DFT results

[r2SCAN+rVV10] hydroxylated rutile SnO2(110), with 4.7 terminal OH and 4.7 bridging OH per nm², after replacing 9.3 OH per nm² by F, 1.29 nm² cell (remark: sensitive to the slab's thickness): mean Bader charge of added F bonded to 1 Sn = -0.70 e, average F–Sn distance for added F with 1 bonded Sn neighbours = 1.898 angstrom
[DFT (r2SCAN)] Cu solute at the bcc Mo Σ13 (510)[001] STGB, interstitial, 1.32 solute atoms per nm²: shortest copper-molybdenum distance = 2.48 angstrom, Bader charge q_B of the Cu impurity = -0.81 e, Δδ_n (normal expansion, relative to clean GB) = 0.12 angstrom
[r2SCAN+rVV10] tetragonal (P42/nmc) phase of Hf₀.₅Zr₀.₅O₂ doped with La on 12.5% of cation sites, with 3.12% of the O sites vacant for charge compensation, stress-free, one quasi-random Hf14Zr14La4O62 cell (remark: the tetragonal cell is distorted, and is tetragonal only on average): crystallographic density = 8.006 g/cm³, effective polar-mode frequency = 240 cm^-1
[r2SCAN-D4//ωB97X-D3(BJ)] the gas-phase dissociative ionization e⁻ + SiMe(NH2)2 → Si(NH2)2 + CH3⁺ + 2 e⁻ (remark: not checked against measurements): thermochemical threshold E_th(0 K) = 11.86 eV
[HSE06 ΔSCF on r2SCAN+rVV10 geometries] hydroxyl-covered monoclinic HfO₂(-111) with OH densities of 2.3 nm⁻² (terminal) and 2.3 nm⁻² (bridging), C atom (bonded to H, O and 2 C) of intact adsorbed AlMe2(OiPr), coverage 0.76 per nm² (remark: its lab check passed, but had no case like this): E_B(C 1s) (adsorbate-free surface E_vac = 0, calibrated to one experimental line) = 291.11 eV
[G0W0@r2SCAN + r2SCAN relaxation energies] cubic diamond (carbon), Naᵢ (remark: the carriers may be the host's own; a lower state may be missing; the host's gap may be too narrow; not converged with the cell's size; not checked against measurements): (+1/0) level relative to the valence band maximum = 4.31 eV
[hybrid DFT (HSE06)] diamond cubic Si [Fd-3m], interstitial Ti, charge +2, spin 1, about C3v symmetry, nucleus: Ti with 10 Si at 2.48 to 2.81 Å, part of the defect and with the most spin (remark: not checked against measurements; rough, as it's sensitive to the k-mesh): quadrupole coupling constant eQV_zz/h for titanium-47 = 17.2 MHz, asymmetry parameter of the electric-field-gradient (EFG) tensor = 0.00
[PBE0-D3(BJ)//ωB97X-D3(BJ)] the gas-phase dissociative electron attachment e⁻ + SiFCl2Br → SiFCl2⁻ + Br (remark: not checked against measurements): thermochemical threshold E_th(0 K) = 1.28 eV
[r2SCAN on r2SCAN+rVV10 geometries] clean AlN(10-10), surface N atom (bonded to 2 Al, and to S of the adsorbate; 0.4 Å above the adsorbate-free surface's top heavy atom) beside reacted SF6 (split into F3S (on N) and 3 × F (on Al)), coverage 1.08 per nm² (remark: other products may be lower): ground-state QTAIM charge of N = -1.77 e
[rev-vdW-DF2] dissociation of adsorbed HCOOH into adsorbed HCOO and H on Cl-precovered Rh(111) (6.0 Cl atoms per nm²), 1.01 nm² cell (remark: not checked against measurements): reaction energy with each species adsorbed separately = -0.19 eV
[r2SCAN on HSE06 geometries] Si2N2O [Cmc21], Al on Si's site next to interstitial H, charge +1, spin 1/2, about C1 symmetry, nucleus: N with 2 Si at 1.77 Å and 1 Al at 1.88 Å, with the most spin (remark: in a test radical the isotropic part was over 25% off the all-electron value): ¹⁴N isotropic hyperfine coupling constant = 34.4 MHz, ¹⁴N anisotropic hyperfine constant b (A∥ = a + 2b) = 28.5 MHz
[binary-encounter-Bethe (BEB) theory on Hartree-Fock orbitals with an ωB97M-V threshold] gaseous AlMe3(C2H4), name: (ethylene)trimethylaluminium (remark: not checked against measurements): peak value of the total electron ionisation cross-section Q_ion = 17.7 Å², electron energy E_max at peak ionization cross section = 69 eV
[DFT (PBEsol)] rutile-structured TiO₂, (101) film strained 50% of the way to the lattice of IrO2, space group P21/c, the ideal rutile cell's axes, single domain at 0 K and fixed strain (remark: the same calculation in r2SCAN+rVV10 missed its lab check; undoped rutile TiO2 comes out much too soft): large-signal ε_r (E ⊥ film plane, ±1 MV/cm) = 345, electric-field-induced polarisation normal to the film plane at 1 MV/cm = 30.43 μC/cm², energy-storage density W at 1 MV/cm normal to the film = 10.69 J/cm³
[harmonic transition-state theory on rev-vdW-DF2] dissociation of adsorbed AlBrI into AlI* and Br* on Al-terminated Al₃Ta(110) (remark: this method missed its lab check on barriers): log10(k_1/s⁻¹), forward step, T = 200 °C = 7.8, log10(k_1/s⁻¹), forward step, T = 300 °C = 8.6, log10(k_1/s⁻¹), forward step, T = 400 °C = 9.2
[LAK on r2SCAN geometries] amorphous indium-zinc oxide (1:1 In:Zn), O atom (bonded to 2 In and 2 Zn; 2.70 Å from the defect) (the higher in coupling of 2 such) at an O vacancy holding one H (charge -1; as H on metal; the missing O was bonded to 3 In and 1 Zn; nearest metals In at 1.7 Å, In at 2.3 Å, In at 2.5 Å, In at 2.5 Å and Zn at 3.5 Å) (remark: such values missed their lab check; a learned potential made the glass; it may ionize in a larger cell; metals trap two of the electrons, and in HSE06 such forms are almost never as stable as charge +1): oxygen-17 quadrupolar coupling C_Q = -1.53 MHz
[BEEF-vdW on rev-vdW-DF2 geometries] clean ruthenium (0001) surface, ordered monolayer of the phosphonic acid C4H11O3P (R-PO(OH)2 → RPO3H* + ½ H2, R = butyl) (remark: not checked against measurements; a small difference, which magnifies errors): grafting energy per additional molecule between grafting densities of 3.17 and 3.97 nm⁻² (negative = favourable) = -1.8 eV, grafting energy per additional molecule between grafting densities of 3.97 and 4.54 nm⁻² (negative = favourable) = -1.3 eV
[rev-vdW-DF2//r2SCAN+rVV10] hydroxylated bixbyite Y2O3(111), with 3.1 bridging OH per nm², after adsorbing 1.0 HF per nm², reaction HF(g) → HF(surface, split or whole), 1.94 nm² cell (remark: not checked against measurements): integral reaction energy at this coverage, averaged from zero coverage = -2.15 eV, avg. reaction energy, initial coverage 0.5 nm⁻², final coverage as stated = -2.09 eV
[LAK on r2SCAN geometries] amorphous InGaZnO_x (In/Ga/Zn molar ratio 1/1/2), H atom (neighbours In at 1.72 Å (which has 4 O); nearest O at 2.57 and 2.69 Å; H at 2.10 Å) at an O vacancy holding two H (charge +2; as one H on metal and a hydroxyl; the missing O was bonded to 2 In and 2 Zn; nearest metals In at 2.0 Å, Zn at 2.5 Å, In at 2.8 Å, Zn at 3.1 Å and Zn at 3.5 Å) (remark: such values missed their lab check, which had only other elements; a learned potential made the glass): ²H NMR quadrupolar coupling parameter C_Q = 0.069 MHz, EFG tensor asymmetry = 0.02
[HSE06 on r2SCAN geometries] amorphous gallium-zinc oxide (1:5 Ga:Zn), O atom (neighbours Zn at 1.87 Å (which has 4 O), Zn at 1.88 Å (3 O), Zn at 1.94 Å (4 O); 2.78 Å from the defect) at interstitial H (charge -1; as H on metal; nearest metals Zn at 1.6 Å, Zn at 1.8 Å, Zn at 1.9 Å, Zn at 3.3 Å and Zn at 3.4 Å) (remark: such values missed their lab check; a learned potential made the glass; usually not the lowest form at this charge): oxygen-17 quadrupolar coupling C_Q = 3.93 MHz, EFG tensor asymmetry = 0.59
[RPBE//rev-vdW-DF2] the reaction 103/5 Mo(s) + Mo(PF3)6(g) → 6 Mo3P(s) + 18/5 MoF5(s) (remark: this method missed its lab check, putting depositions too far uphill): electronic contribution to the reaction energy = -2.52 eV, Gibbs free energy change at 200 °C for gaseous reactants and products each at 1 bar = -1.84 eV, Gibbs free energy change at 300 °C for gaseous reactants and products each at 1 bar = -1.67 eV, Gibbs free energy change at 400 °C for gaseous reactants and products each at 1 bar = -1.52 eV
[hybrid DFT (HSE06)] wurtzite AlN with Sc on 16.7% of the cation sites, with the dopants filling adjacent basal planes in turn, stress-free, Al40Sc8N48 cell: longitudinal bulk acoustic wave velocity along the c axis, open circuit = 10.16 km/s
[HSE06 on r2SCAN geometries] amorphous In-Ga-Zn oxide (In:Ga:Zn = 1:3:6), Zn atom (bonded to 5 O; 2.42 Å from the defect) at interstitial H (charge +1; as a hydroxyl; nearest metals Zn at 2.4 Å, Zn at 2.5 Å, Zn at 2.7 Å, Ga at 2.9 Å and In at 2.9 Å) (remark: such values missed their lab check; a learned potential made the glass): ⁶⁷Zn quadrupole coupling constant (C_Q) = -22.3 MHz
[vdW-DF2] RuO₄ adsorbed at the bare (110) facet of RuAl, coverage 1.00 per nm², intact (remark: the same calculation in r2SCAN+rVV10 missed its lab check; partly dissociated, with a bond stretched by over 18%; at best metastable, as a reacted form is lower in r2SCAN+rVV10): adsorption energy (negative if bound) = -4.40 eV
[non-spin-polarized r2SCAN+rVV10//rev-vdW-DF2 in VASP] reaction Si2H6* → SiH3SiH2* + H* on δ-Ni2Si(100) (remark: the same calculation in rev-vdW-DF2 missed its lab check; these minima needn't be the lowest): E_a (forward, from the last local minimum before the TS) = 0.016 eV, reverse barrier height measured from the first local minimum past the saddle point = 0.014 eV
[ωB97M-V/C-PCM//B3LYP-D4] Nb–N bond cleavage in NbO(OH)₂-NHNbO(OH)₂ (a cluster model of an oxidized niobium nitride surface) by OH⁻ in aqueous solution, 3 further explicit waters, etchant at 1 mol/L, hydrolysis (remark: this method missed its lab check; the change with temperature is unreliable; the metal has fewer neighbors than in many solids, so may react far more easily than its film; the metal may hold too few waters; ωB97M-V's barriers on metals are below measured ones; forms with a further bridge, which can be much lower, were left out): log10 of the reaction rate per bond in 1/s from the Eyring equation at 80 °C with 1 M etchant = 3.8
[DFT (r2SCAN)] amorphous InGaZnO_x (In/Ga/Zn molar ratio 2/1/2), Zn atom (bonded to 4 O; 3.87 Å from the defect) at an O vacancy holding one H (charge -1; as H on metal; the missing O was bonded to 2 Ga and 1 Zn; nearest metals Zn at 1.7 Å, Ga at 1.8 Å, Ga at 2.6 Å, Zn at 2.9 Å and In at 3.2 Å) (remark: such values missed their lab check; a learned potential made the glass; it may ionize in a larger cell; metals trap two of the electrons, and in HSE06 such forms are almost never as stable as charge +1; includes a lasting rearrangement of the glass): ⁶⁷Zn quadrupole coupling constant (C_Q) = 15.1 MHz, EFG tensor asymmetry = 0.54
[scalar-relativistic r2SCAN] sodium–bismuth neutral-atom pair in isolation, lowest electronic state found: E_HOMO at R = 1.2 Å = -4.74 eV, E_HOMO at R = 1.3 Å = -4.57 eV, E_HOMO at R = 1.4 Å = -4.44 eV, E_HOMO at R = 1.5 Å = -4.34 eV, E_HOMO at R = 1.6 Å = -4.27 eV, E_HOMO at R = 1.8 Å = -3.94 eV
[ωB97X-D3(BJ)] gaseous Te(SiH3)2, name: bis(silyl)tellurium: energy of zero-point vibrations = 1.389 eV
[DD-PBE0] +2 charge state of the peroxide created when holes self-trap in amorphous 10:1:1 In-Ga-Zn oxide, on atoms within a few Å of an O site at the top of the valence band, originally bonded to Ga at 1.89 Å, In at 2.10 Å, In at 2.25 Å, In at 2.38 Å, Fermi level at the conduction band minimum, against the perfect film (remark: a learned potential made the glass; not checked against measurements, and a related check on crystals missed; one site in one model; includes a lasting rearrangement of the glass): formation energy in charge state +2 = 2.99 eV
[PBE0-D3(BJ)] gas-phase reaction Hf(OtBu)4 + H2O → Hf(OH)(OtBu)3 + tBuOH (remark: not checked against measurements): reaction enthalpy change, ΔH_rxn (298 K) = 15.4 kJ/mol, ΔS(298 K, 1 bar) for the reaction = 23 J/(mol K)
[HISS] regular O atom near the a-HfO₂/a-InGa₃Zn₂O₈ interface, 5.5 Å into the amorphous HfO2 from interface 2, total charge +1, reaction: O-H → H on another O, sought towards the channel's middle (remark: one path at one site in one model; not checked against measurements): forward reaction barrier = 0.01 eV, E_a,rev = 0.76 eV, ΔE_rxn = -0.75 eV
[r2SCAN+rVV10] unsupported 6-cation-layer ZrO₂ (110) slab cleaved from the tetragonal P42/nmc phase, indexed on a 3.6 × 3.6 × 5.2 Å cell, 1×2 cell, bare, held to its symmetry (remark: not checked against measurements; keeps its phase only while its symmetry is held): d_1,2 (cation layers numbered from the surface, mean of both surfaces) = 2.456 angstrom, d_2,3 (cation layers numbered from the surface, mean of both surfaces) = 2.598 angstrom, d_3,4 (cation layers numbered from the surface, mean of both surfaces) = 2.541 angstrom